## CCHO on Mo(321)
rev-vdW-DF2 results
d(C_ads–Mo_surf), shortest: 2.10 Å
d(O_ads–Mo_surf), shortest: 2.09 Å
intra-adsorbate C–C bond length: 1.43 Å
length of the C–H bond in the adsorbed state: 1.10 Å
length of the C–O bond in the adsorbed state: 1.42 Å